Calculated properties

[r2SCAN+rVV10] a-HfO2 slab with a surface OH concentration of 6.7 per nm², reaction O-H* + HfCp(NMe2)3 → O-Hf(C5H5)(NMe2)2* + HNMe2 (first ligand exchange), simulation cell of area 1.19 nm² (remark: one patch of a glass that a learned potential made): outward dipole moment change Δμ per cell after the reaction step, relative to the surface before it, excluding any gas-phase product = -0.25 e Å
[DFT-r2SCAN] amorphous In-Ga mixed oxide with a molar In-to-Ga ratio of 2:1, O atom (bonded to 2 In and 1 Ga at 1.87 to 2.10 Å) (the lower in coupling of 2 such), quenched, defect-free, sample ID 6 (remark: such values missed their lab check; a learned potential made the glass): ¹⁷O QCC (C_Q) = 4.51 MHz, EFG tensor asymmetry = 0.81
[DFT-r2SCAN] Si-substituted cubic BN (F-43m) ([Si] = 2.7×10²¹ cm⁻³, 3.12% of B sites), regularly spaced neutral dopants, constrained to the pristine r2SCAN cell, no SO coupling (remark: not checked against measurements): Fermi level position above the CBM (pristine host, same electron density, compensating jellium) = 0.743 eV
[r2SCAN molecular dynamics] initially bare MgO(100), then modified (O replaced by 2 Cl: 0.7 per nm²), recoil ejection of Mg from the surface, kick along the outward normal to the Mg atom, which has 4 Mg-O and 1 Mg-Cl bonds to the surface and lies 2.45 Å below the highest atom, 1.41 nm² cell at 0 K, one trajectory after a recoil of 12.66 eV: net upward shift of the magnesium atom 52.71 fs into the trajectory = 3.54 Å, net upward shift of the magnesium atom 67.03 fs into the trajectory = 4.07 Å, net upward shift of the magnesium atom 80.79 fs into the trajectory = 4.51 Å
[HSE06+rVV10 on r2SCAN+rVV10 geometries] single Cs atom on free-standing ML 1H-WSe2 with a pair of nearest-neighbour vacant Se columns (remark: the same calculation in r2SCAN+rVV10 missed its lab check): adsorption energy at the most stable site, relative to the isolated atom (positive = bound) = 3.07 eV, relative energy of the permeation transition state (reference: isolated atom) = -0.19 eV, ΔE at the most stable site, relative to an adatom on the defect-free sheet = -1.66 eV, transition-state energy for passing through the sheet, relative to an adatom on the pristine sheet = 1.23 eV
[HSE06 on r2SCAN geometries] amorphous phase of In-Ga-Zn-O with 4:2:3 cation stoichiometry, O atom (bonded to 3 In; to 4 In without the defect; 2.36 Å from the defect) at an O vacancy (charge +2; the missing O was bonded to 2 In, 1 Ga and 1 Zn; nearest metals In at 2.1 Å, Zn at 2.3 Å, Ga at 2.5 Å, In at 2.7 Å and In at 3.4 Å) (remark: such values missed their lab check; a learned potential made the glass): ¹⁷O QCC (C_Q) = 4.56 MHz
[HSE06 on r2SCAN+rVV10 geometries] wurtzite GaN with Ca on 16.7% of the cation sites and Zr on 16.7% of the cation sites, (0001) film at 0% biaxial strain, one quasi-random Ga32Ca8Zr8N48 cell, uniform polarization reversal through the layered hexagonal structure: theoretical band-gap energy (at the transition state) = 2.60 eV
[RPBE on rescaled r2SCAN geometries] Mo (space group Im-3m), (100) cleavage with Rh replacing Mo atoms at the fracture plane, Rh areal density 2.52 nm⁻², i.e. 1 per 4 in-plane primitive cells, uncharged cell, interlayer spacing 1.58 Å at the cut (remark: the same calculation in r2SCAN missed its lab check; may be of another magnetic state): change in relaxed cleavage energy per rhodium atom (energy of segregation from the crystal to the cleaved surface, negative means embrittlement) = -1.85 eV, relative shift of the relaxed separation work from the pure-crystal value = -12.3 %
[DFT-HSE06] zincblende InP, Ru_{In} defect, energetically preferred configuration in each charge state (remark: the spin is unsure): (0/−1) CTL above the VBM = 1.27 eV, pressure coefficient of ε(0/-1) − E_V = 11 meV/GPa, pressure derivative of the (0/-1) level depth below the conduction-band minimum = 78 meV/GPa
[DFT (LDA)] sulfur-substituted Zn0.67Mg0.33O in the layered hexagonal structure held planar, with 8.33% of anion sites occupied by S, fully relaxed, single Zn32Mg16O44S4 SQS (remark: not checked against measurements): a = 3.439 Å, c-axis lattice parameter = 4.450 Å
[RPBE-D3(0) on r2SCAN+rVV10 geometries] one Cl atom on free-standing monolayer h-BN with a Stone-Wales defect, the relaxed defect's two sides differ, and one is called the upper, at the transition state for passing through (remark: bonds of the sheet break open; new bonds form within the sheet; the guest pulls one of the sheet's atoms from its place; the atom heals the defect): total magnetic moment = 1 μ_B
[HSE06 on r2SCAN geometries] a-InGaZnO4 model prepared by cooling at 270 K/ps, Zn atom (bonded to 4 O; 2.93 Å from the defect) at an O vacancy with one H 4.6 Å away (charge +1; as H on metal; the missing O was bonded to 1 In and 3 Zn; the metals nearest to the vacant site are Zn at 1.9 Å, Zn at 2.3 Å, In at 2.6 Å, Zn at 2.9 Å and Ga at 3.2 Å) (remark: such values missed their lab check; a learned potential made the glass; includes a lasting rearrangement of the glass; the sign means little, as η is near 1): zinc-67 quadrupolar coupling C_Q = 24.5 MHz
[DFT-r2SCAN] tetragonal SrTiO3 (space group I4/mcm), vacancy of Ti, net spin 0 μB at charge 0 and 1 μB at charge -1, in a metastable form at charge 0 (remark: a lower electronic state was found; one charge is never the lowest (negative U); one charge would lose its carrier to a band; depends on the cell's size; may include a distortion of the host itself; such energies were too low in their lab check): E_em for electron capture at q = 0 (vertical, if radiative) = 2.12 eV, vertical photoionization energy for hole emission from charge state 0 = 0.18 eV
[r2SCAN+rVV10 on rescaled rev-vdW-DF2 geometries] substitutional Ga on the Ta site 0.6 Å below the N-terminated ε-TaN(10-11) surface, Ga shifts off the site during geometry optimization (remark: the same calculation in rev-vdW-DF2 missed its lab check on pure metals): ΔE for host + GaH3(g) → host with Ga in place of one Ta + 3/2 H2(g) + Ta(s) = -0.12 eV, ΔE_seg (this site minus the equivalent site at 3.7 Å depth) = -3.01 eV
[r2SCAN ΔSCF] amorphous phase of In-Ga-Zn-O with 3:1:2 cation stoichiometry, metal with a share of the trapped electrons at interstitial H (charge -1; with two electrons trapped on metals) (remark: not checked against measurements; a learned potential made the glass; without the cell's charged background, about 0.2 eV higher per unit of positive charge; most sites may ionize in a larger cell; some sites include a lasting rearrangement of the glass; most sites are probably less stable than at charge +1): mean Ga 2p core-level binding-energy shift over 7 Ga sites (relative to the Ga mean in the defect-free film) = -0.63 eV, Ga 2p binding energy minus its mean value in the defect-free film (minimum over 7 Ga sites) = -1.02 eV, XPS binding-energy shift of Ga 2p from the gallium average in the defect-free film (highest value among 7 sites where the probed atom is Ga) = -0.22 eV
[DD-r2SCAN] 4H-SiC, O_{C}-S_{C} pair, energetically preferred configuration in each charge state (remark: not checked against measurements): Ω_rel at q = 0 = 14.7 Å3, formation energy sensitivity to equibiaxial tensile strain in the (001) plane for the defect with charge 0, ∂E_form/∂ε = -546 meV/%, rate of change of the formation energy with uniaxial-stress tensile strain along [100], q = 0, lowest value over orientations = -265 meV/%, highest slope of formation energy vs. tensile strain among defect orientations, uniaxial stress along [100], charge 0 = -129 meV/%
[DFT-r2SCAN] near-interface V_Ga at HfO2/GaN(0001), interface 1: Ga-polar GaN(0001) against HfO2, site 0.9 Å into GaN with 3 N and 1 O neighbours (remark: one site in one model; the same calculation in HSE06 missed its lab check): U_eff (q = -2) = 0.43 eV
[TASK] S on Si's site with added H near the interface of SiO2 on Si0.75Ge0.25(001) strained to Si, depth in Si0.75Ge0.25 = 3.9 Å, relative to interface 1 (remark: one site in one model; shallow levels aren't counted): equilibrium charge state with E_F = E_VBM of Si0.75Ge0.25 = 1 e, lowest-energy charge state with the Fermi level at the Si0.75Ge0.25 CBM = 0.00 e
[ωB97M-V/C-PCM//B3LYP-D4] Si-O bond-breaking step in wet etching of SiO2 (modeled by the SiF3-OSi(OH)3 cluster) by liquid water, associative pathway in pure water, 4 extra explicit H2O (remark: this method missed its lab check; the vibrations don't confirm a saddle): ΔG‡(TS1) vs. separated reactants (Si–O formation, 25 °C) = 27.7 kJ/mol
[LAK on r2SCAN geometries] amorphous Ga-Zn mixed oxide with a molar Ga-to-Zn ratio of 5:1, O atom (neighbours Ga at 1.84 Å (which has 4 O), Ga at 1.84 Å (3 O), Zn at 1.89 Å (4 O); 2.61 Å from the defect) at an O vacancy holding one H (charge -1; as H on metal; the missing O was bonded to 3 Ga; nearest metals Ga at 1.8 Å, Ga at 1.8 Å, Ga at 1.9 Å, Zn at 3.6 Å and Ga at 3.6 Å) (remark: such values missed their lab check; a learned potential made the glass; metals trap two of the electrons): ¹⁷O QCC (C_Q) = 4.01 MHz, EFG tensor asymmetry = 0.62
[DFT-HSE06] ScAl7N8 (space group Cm), Ca on Al's site, an ordered alloy, on the 2a site with 4 N neighbours at a mean 1.91 Å (remark: not checked against measurements): zero-phonon line energy E_ZPL for capture of an electron by the defect with charge 0 = 4.31 eV, Franck–Condon shift for electron capture at charge 0 = 0.76 eV, average vibrational quantum for electron capture by a centre of charge 0 = 74 meV, lower limit of the Huang-Rhys parameter for electron capture at q = 0 = 10.2, classical ΔE_b for nonradiative electron capture at charge 0 = 4.13 eV, luminescence band maximum for radiative capture of an electron by the defect with charge 0 = 3.54 eV
[DFT-HSE06] Sn on Ga's site near the interface of amorphous SiO2 on amorphous InGaZnO4 (model 2), 6.3 Å into the amorphous InGaZnO4 from interface 1, at a site bonded to 4 O, Fermi level at the VBM of amorphous InGaZnO4, against grey Sn and α-Ga (remark: one site in one model; a hybrid's energy for a metal is a doubtful reference; not checked against measurements): formation energy (q = +1) = -0.83 eV
[HSE06 ΔSCF on r2SCAN geometries] amorphous In-Ga oxide (In:Ga = 1:2), O atom (neighbours Ga at 1.75 Å (which has 3 O), In at 2.15 Å (5 O), In at 2.26 Å (7 O); 2.79 Å from the defect) at an O vacancy (charge +2; the missing O was bonded to 2 Ga; nearest metals Ga at 2.2 Å, Ga at 2.7 Å, Ga at 2.9 Å, In at 3.4 Å and In at 3.5 Å) (remark: not checked against measurements; a learned potential made the glass; without the cell's charged background, about 0.2 eV higher per unit of positive charge): oxygen 1s core-level binding energy minus its mean value in the film without defects = 0.26 eV
[DFT-HSE06] 2H-WSe2, V_{Se}-H_{i} pair, 2H, expt. lattice constants, q = 0, Cs defect symmetry: mean separation of the defect's hydrogen atom from 2 neighbouring tungsten atoms = 1.905 Å
[DFT-r2SCAN] zincblende CdTe (space group F-43m), In_{Cd}-V_{Te} pair, net charge -1 e (remark: such values missed their lab check, which had only other elements): Cd 3d binding-energy shift from the defect-free crystal in the initial-state approximation (average of 2 atoms 2.8 Å from the defect center) = -0.53 eV, initial-state Te 3d core-level shift ΔE_B with respect to the perfect crystal for the atom at 3.7 Å from the defect centre = -0.40 eV, initial-state Cd 3d core-level shift ΔE_B with respect to the perfect crystal for the atom at 3.7 Å from the defect centre = 0.23 eV, Te 3d binding-energy shift from the defect-free crystal in the initial-state approximation (average of 2 atoms 3.8 Å from the defect center) = -0.43 eV, Te 3d binding-energy shift from the defect-free crystal in the initial-state approximation (average of 2 atoms 4.4 Å from the defect center) = -0.28 eV, Te 3d binding-energy shift from the defect-free crystal in the initial-state approximation (average of 2 atoms 4.8 Å from the defect center) = -0.41 eV
[r2SCAN+rVV10//rev-vdW-DF2] Cu(hfac)(vtms) adsorbed on Al-terminated θ-CuAl2(001) precovered with 5.5 C2H5 per nm², 1.83 nm² cell, hfac: hexafluoroacetylacetonate, vtms: vinyltrimethylsilane, SiC5H12 (remark: the same calculation in rev-vdW-DF2 missed its lab check on clean surfaces; the surface itself rearranges; it may split as it lands): adsorption energy ΔE_ads (exothermic negative) = -0.90 eV
[DFT-HSE06] cubic Y2O3 (space group Ia-3), F on O's site next to Zr on Y's site, in its lowest form at each charge (remark: not checked against measurements): relaxation volume (charge state -1, electron reservoir at the VBM) = 3.8 Å3, relaxation volume of the defect with charge -1, electron chemical potential at the CBM = -0.8 Å3
[r2SCAN+rVV10 with HSE06 band edges] rhombohedral Bi2Se3 (space group R-3m), Au_{Bi} defect, under the most favourable growth conditions for the dopant, Δμ_Au = -0.18 eV and Δμ_Bi = -1.09 eV relative to the elemental phases (remark: not checked against measurements): defect formation energy with E_F halfway between the VBM and CBM = 0.90 eV
[r2SCAN+rVV10] a shorted capacitor of wurtzite Al0.86B0.14N (0001) between Cu(111) electrodes, 8 cation planes thick, ordered alloy with zigzag chains of the rarer cation, fcc Cu strained to fit the film, abrupt single-domain model (remark: not checked against measurements): minimum principal strain of the electrode matched to the film (tensile positive) = 5.8 %, higher principal misfit strain in the electrode fitted to the film (+ tensile, − compressive) = 6.1 %
[RPBE-D3(0) on r2SCAN+rVV10 geometries] one C atom on free-standing graphene with a divacancy whose 4 rim atoms are replaced by N and O in turn (remark: r2SCAN+rVV10 missed the one such barrier measured; changing places with one of the sheet's atoms may be far easier; partly strain, at r2SCAN+rVV10's lattice constant): transition-state energy E_TS for penetration (isolated-atom reference) = -1.77 eV, energy relative to an adatom on the pristine sheet, at the transition state for passing through = -0.63 eV
[binary-encounter-Bethe (BEB) theory on G0W0 levels//ωB97X-D3(BJ)] gaseous Sr(C5Me5), name: (pentamethylcyclopentadienyl)strontium (remark: not checked against measurements): electron-impact total ionization cross section (TICS) at 8 eV = 2.91 Å², electron-impact total ionization cross section (TICS) at 10 eV = 5.09 Å², electron-impact total ionization cross section (TICS) at 12 eV = 6.92 Å², electron-impact total ionization cross section (TICS) at 15 eV = 10.4 Å², electron-impact total ionization cross section (TICS) at 20 eV = 17.3 Å², electron-impact total ionization cross section (TICS) at 30 eV = 26.1 Å²
[DD-RSH-CAM] HfSiO4 (space group I41/amd), Mn_{Si} defect (remark: the carriers may be the host's own; a charge may not be stable; this method missed its lab check): maximum stable charge state, q_max = 3 e